First-principles data

Crystal	Space group	Case	Functional	Result
cubic Si (silicon)	Fd-3m, cubic	Cu dopant on the Si lattice site at the Shockley partial with 90° between its line and Burgers vector, Burgers vector 1/6⟨112⟩, line along ⟨110⟩, glide plane (111), core structure: glide set, with the double-period reconstruction, one defect per 15.4 Å of line	DFT (r2SCAN)	nearest-neighbor distance of Cu at the dislocation core, charge state -1 2.27 angstrom; net atomic charge of Cu at the dislocation core from Löwdin population analysis, charge state -1 0.77 e; core-centre distance of the minimum-energy site, charge -1 0.9 angstrom; excess Voronoi volume of its most stable site in the clean dislocation core, for charge state -1 2.3 %
cubic SiC (silicon carbide)	F-43m, cubic	copper on the silicon sublattice at the C-core 90° Shockley partial dislocation, Burgers vector 1/6⟨112⟩, line along ⟨110⟩, glide plane (111), core structure: glide set, with the double-period reconstruction, one defect per 12.3 Å of line	DFT (r2SCAN)	nearest-neighbor distance of Cu at the dislocation core, charge state 0 1.93 angstrom; net atomic charge of Cu at the dislocation core from Löwdin population analysis, charge state 0 1.01 e; Hirshfeld magnetic moment of Cu at the dislocation core in charge state 0 0.06 Bohr magnetons; core-centre distance of the minimum-energy site, charge 0 0.9 angstrom; excess Voronoi volume of its most stable site in the clean dislocation core, for charge state 0 5.1 %
cubic GaAs (gallium arsenide)	F-43m, cubic	Cu replacing Ga at a full screw dislocation, Burgers vector 1/2⟨110⟩, line along ⟨110⟩, core structure: glide set, reconstructed with a double period, one defect per 16.0 Å of line	DFT (r2SCAN)	nearest-neighbour distance of Cu in the bulk, charge state -2 2.35 angstrom; Löwdin atomic charge on Cu in the bulk (q = -2) 0.74 e